Relaxed structures from a DFT study of Fe on Ga's site next to Mg on Ga's site in Ga2O3 (C2/m); on the Ga site with 6 O at a mean 2.00 Å and the Ga site with 6 O at a mean 2.00 Å

They can include metastable forms, forms that only their symmetry keeps from distorting, and reference structures, such as a clean host or a free molecule. Many lattices were held, and may come from another functional. Learned potentials proposed many of the starting structures, and made any amorphous part.

A supercell with the defect (1 Fe, 66 Ga, 1 Mg and 102 O atoms, charge -1, net moment 5 μB), relaxed in HSE06:
170
Lattice="-3.3507 -4.5598 -11.2842 -1.3888 -12.1593 5.641 -10.8679 6.0797 -5.6454" pbc="T T T"
Ga -13.506 1.519 -15.264
O -13.063 -4.562 -13.496
O -13.063 -1.521 -13.492
O -13.053 1.521 -13.489
Ga -10.184 0.007 -12.957
Ga -10.181 -3.039 -12.949
O -9.197 -4.562 -12.659
O -9.203 -1.521 -12.662
Ga -13.415 -6.082 -12.339
Ga -13.412 -3.042 -12.335
Ga -13.402 0 -12.331
O -11.524 -6.08 -11.659
O -11.525 -3.044 -11.653
O -5.382 -4.567 -11.647
O -11.525 -0.01 -11.645
O -13.575 -7.599 -10.932
O -7.442 -6.082 -10.921
O -13.58 -4.561 -10.927
O -7.443 -3.06 -10.917
O -13.577 -1.521 -10.924
Ga -11.676 -10.645 -10.241
Ga -11.687 -7.598 -10.249
Ga -5.543 -6.074 -10.24
Ga -11.69 -4.557 -10.247
Ga -5.547 -3.032 -10.241
Ga -11.686 -1.518 -10.242
Ga -11.67 1.519 -10.243
O -9.78 -7.594 -9.936
O -3.628 -6.077 -9.913
O -9.781 -4.557 -9.923
O -9.782 -1.526 -9.906
O -9.763 1.516 -9.908
Ga -8.785 -9.118 -9.635
Ga -8.79 -6.076 -9.632
Ga -8.784 -3.041 -9.627
Ga -8.77 -0.011 -9.633
O -12.042 -12.17 -9.095
O -12.046 -9.115 -9.105
O -5.869 -7.589 -9.082
O -12.037 -6.075 -9.093
O -5.88 -4.556 -9.081
O -12.035 -3.039 -9.085
O -5.873 -1.526 -9.071
O -12.028 0.003 -9.08
O -12.022 3.038 -9.079
O -8.27 -12.233 -7.88
O -8.268 -9.067 -7.906
O -8.324 -6.048 -7.866
O -8.334 -3.037 -7.85
O -8.337 -0.004 -7.848
Ga -5.444 -13.68 -7.306
Ga -5.456 -10.64 -7.284
Ga -11.593 -9.134 -7.323
Ga -5.429 -7.597 -7.302
Ga -11.583 -6.079 -7.317
Ga -5.433 -4.556 -7.307
Ga -11.572 -3.041 -7.312
Ga -5.43 -1.518 -7.302
Ga -11.569 -0.001 -7.308
Ga -11.563 3.039 -7.308
O -4.45 -12.163 -7.026
O -10.632 -10.636 -7.047
O -4.445 -9.121 -7.025
O -10.617 -7.603 -7.039
O -4.439 -6.073 -7.02
O -10.589 -4.562 -7.025
O -4.443 -3.039 -7.007
O -10.585 -1.522 -7.018
O -10.582 1.517 -7.015
O -10.577 4.559 -7.018
Ga -8.664 -13.658 -6.697
Mg -8.665 -10.65 -6.681
Fe -8.666 -7.638 -6.727
Ga -8.671 -4.56 -6.686
Ga -2.537 -3.039 -6.681
Ga -8.67 -1.52 -6.693
Ga -8.669 1.518 -6.698
O -6.76 -13.706 -5.998
O -12.918 -9.112 -6
O -6.735 -7.577 -5.988
O -12.912 -6.073 -6.007
O -6.769 -4.545 -6.012
O -6.775 -1.519 -6.008
O -6.781 1.515 -6.007
O -6.718 -10.641 -5.947
O -8.823 -6.032 -5.271
O -2.7 -4.557 -5.276
O -8.833 -3.031 -5.283
O -2.705 -1.513 -5.271
O -8.834 -0.003 -5.281
O -8.833 3.034 -5.284
O -8.819 -12.236 -5.25
O -8.813 -9.073 -5.241
Ga -6.95 -12.149 -4.606
Ga -6.948 -9.131 -4.603
Ga -13.067 -7.601 -4.598
Ga -6.94 -6.085 -4.602
Ga -6.937 -3.041 -4.603
Ga -6.945 -0.001 -4.599
Ga -6.945 3.036 -4.6
O -5.017 -15.205 -4.266
O -5.026 -12.167 -4.252
O -11.161 -7.597 -4.271
O -5.022 -6.069 -4.266
O -11.159 -4.561 -4.277
O -5.025 -3.034 -4.268
O -11.158 -1.521 -4.279
O -5.034 0.003 -4.265
O -11.153 1.521 -4.277
O -5.026 -9.115 -4.249
Ga -4.038 -13.681 -3.976
Ga -4.051 -10.64 -3.978
Ga -10.157 -9.117 -3.991
Ga -4.046 -7.595 -3.976
Ga -10.164 -6.08 -3.992
Ga -4.036 -4.553 -3.978
Ga -10.174 -3.042 -3.988
Ga -4.042 -1.512 -3.974
Ga -10.174 -0.001 -3.983
Ga -10.166 3.039 -3.982
O -7.292 -10.643 -3.417
O -7.266 -7.592 -3.431
O -7.271 -4.554 -3.442
O -7.283 -1.522 -3.442
O -7.292 1.514 -3.439
O -3.582 -13.678 -2.2
O -3.585 -10.638 -2.202
O -9.725 -9.121 -2.206
O -3.58 -7.594 -2.204
O -9.715 -6.081 -2.214
O -3.578 -4.555 -2.205
O -9.713 -3.042 -2.215
O -3.585 -1.518 -2.202
O -3.592 1.507 -2.2
Ga -6.824 -10.637 -1.657
Ga -6.818 -7.596 -1.662
Ga -6.822 -4.558 -1.669
Ga -6.831 -1.521 -1.668
O -5.837 -12.157 -1.358
O -5.835 -9.118 -1.367
O -5.832 -6.074 -1.373
O -11.964 -4.561 -1.382
O -5.836 -3.037 -1.379
Ga -10.052 -7.6 -1.056
Ga -10.054 -4.562 -1.056
Ga -3.929 -12.155 -1.042
Ga -3.926 -9.114 -1.044
Ga -3.923 -6.077 -1.043
Ga -3.923 -3.038 -1.045
Ga -3.931 0.004 -1.039
O -2.039 -9.119 -0.366
O -8.165 -7.6 -0.374
O -2.035 -6.077 -0.361
O -8.165 -4.56 -0.379
O -2.032 -3.036 -0.364
O -4.094 -10.636 0.371
O -4.09 -7.597 0.361
O -10.217 -6.082 0.352
O -4.087 -4.555 0.353
Ga -2.202 -10.641 1.046
Ga -2.207 -7.597 1.055
Ga -2.201 -4.557 1.056
O -6.43 -9.125 1.353
O -6.417 -6.086 1.359
Ga -5.436 -10.634 1.67
Ga -5.427 -7.611 1.679
O -2.544 -12.161 2.206
O -2.525 -9.126 2.199
O -2.526 -6.077 2.21
Ga -2.085 -12.16 3.979
